Calculated properties

Mo2O6TiV (R3), ε_biax = +3.6% in the (0001) plane, all other strains zero
functional: vdW-DF-C09
remark: doubtful
density of states within about 0.2 eV of the Fermi level: 0.476 states/eV per atom
spin polarisation near the Fermi level: -67.58 %
largest spin moment on one atom: 1.619 μB

Ti4ZnInO2 (P-6m2)
functional: rev-vdW-DF2
volume: 14 Å³ per atom

Al6AsP5 (P-4m2)
functional: GGA-PBEsol
lowest optical phonon at the zone centre (negative if imaginary): 76.34 cm⁻¹
mean electronic relative permittivity: 8.495
mean lattice thermal conductivity at 300 K: 41.81 W/(m K)
lattice thermal conductivity across the c axis at 300 K: 48.48 W/(m K)
lattice thermal conductivity along the c axis at 300 K: 28.45 W/(m K)
mean lattice thermal conductivity at 300 K with a single isotope of each element: 41.81 W/(m K)

Al4GeO8 (C2/m)
functional: r2SCAN+D3(BJ)-ATM
hole mass (harmonic mean over directions): 4.474 m_e

F2O6ScSe2Y (Pm)
functional: GGA-PBEsol
lowest optical phonon at the zone centre (negative if imaginary): 54.31 cm⁻¹
mean electronic relative permittivity: 3.299
long-wavelength refractive index (mean over directions): 1.816

ClCsLiO2 (Cm)
functional: HSE
lowest optical phonon at the zone centre (negative if imaginary): 47.45 cm⁻¹

RbTaF6 (rubidium hexafluorotantalate) (Fm-3m)
functional: GGA-PBEsol
volume: 26 Å³ per atom

Ca3Hg2P4 (C2/m)
functional: r2SCAN+D3(BJ)-ATM
volume: 22 Å³ per atom

KNO2 (potassium nitrite) (Amm2)
functional: GGA-PBEsol
remark: without LO-TO splitting
highest zone-center phonon: 1323 cm⁻¹

FH2MgRb (P4/mmm)
functional: LDA
formation energy: -1.4 eV per atom

CoInPt2 (P4/mmm), constrained to the Pt2AuIn lattice
functional: HSE
density of states within about 0.2 eV of the Fermi level: 0.348 states/eV per atom
spin polarisation near the Fermi level: -39.00 %
largest spin moment on one atom: 2.156 μB

ordered Mg0.2Hg0.8Se (I-4)
functional: MACE-MPA-0 (machine-learned potential)
bulk modulus: 39 GPa

BeGe2P4Pb (I-4)
functional: r2SCAN+D3(BJ)
remark: doubtful: it includes the strain energy of another functional's geometry
formation energy: 0.1 eV per atom

V3W2 (Fmmm)
functional: r²SCAN
density of states within about 0.2 eV of the Fermi level: 0.994 states/eV per atom

InN3Sc2 (P-3m1)
functional: GW (G0W0 from PBE)
computed smallest direct gap: 3.092 eV

SiTi3 (Pm-3n)
functional: GGA-PBEsol
density of states within about 0.2 eV of the Fermi level: 1.466 states/eV per atom

chalcopyrite beryllium silicon nitride, biaxial ε∥ = +0.75%, (100) plane
functional: TASK
computed smallest direct gap: 4.858 eV

Y2Ru3Pt (R-3m)
functional: HSE
computed band gap: 0.0 eV

Ag3CuCl4 (I-42m), +3.6% biaxial strain in the (100) plane
functional: GGA-PBEsol
energy relative to the unstrained cell: 1.940 meV/atom
mean in-plane stress, positive in tension: 0.386 GPa

CdPb3S5Sn (R3m)
functional: GGA-PBEsol
formation energy: -0.5 eV per atom

MoCr7 (I4/mmm), -2% biaxial strain in the (001) plane
functional: HSE
computed band gap: 0.0 eV

Cu2Hf2Pd (I4/mmm)
functional: r²SCAN
density of states within about 0.2 eV of the Fermi level: 0.863 states/eV per atom
shear modulus (Hill average): 26.57 GPa
Young's modulus (Hill average): 75.30 GPa
elastic constant C11: 156.5 GPa
elastic constant C12: 142.4 GPa
elastic constant C13: 147.9 GPa

Br5ClGe2Sr (Cm)
functional: r2SCAN+rVV10
formation energy: -1.4 eV per atom

ordered MnS0.4Te0.6 (R3m), constrained to the Zn5S2Te3 lattice
functional: HSE
largest spin moment on one atom: 4.580 μB

B4InN5 (Imm2)
functional: GGA-PBEsol
hole mass (harmonic mean over directions): 1.011 m_e
shear modulus (Hill average): 215.6 GPa
Young's modulus (Hill average): 522.5 GPa
Poisson's ratio (Hill average): 0.212
longitudinal speed of sound in a polycrystal: 10.66 km/s

Hg3Se7Zn4 (R3)
functional: HSE
lattice constant a: 11.03 Å
lattice constant c: 10.22 Å
density: 6.550 g/cm³
mean distance to the nearest neighbour: 2.511 Å
mean distance from Zn to its 4 nearest neighbours: 2.481 Å

Ba4InMg (P4/mmm)
functional: GGA-PBEsol
remark: doubtful
density of states within about 0.2 eV of the Fermi level: 0.856 states/eV per atom

AuK5Sb2 (R-3m)
functional: HSE
volume: 37 Å³ per atom

ilmenite-type lithium niobate (R-3), [1-100]–[11-20] shear strain: +1.5%
functional: HISS
computed smallest direct gap: 6.411 eV
energy relative to the unstrained cell: 0.478 meV/atom
shear stress: 0.923 GPa
lab value: unstrained LiNbO3 (R3c): smallest direct gap 4.3 eV (single crystal, 298 K, direct transition)

LaCo2SiAs (I4mm)
functional: r²SCAN
volume: 17 Å³ per atom

MgPb3Sn2Te6 (C2/m)
functional: HSE
computed band gap: 0.9 eV

Ba2CuO3 (Immm)
functional: MACE-MPA-0 (machine-learned potential)
volume: 18 Å³ per atom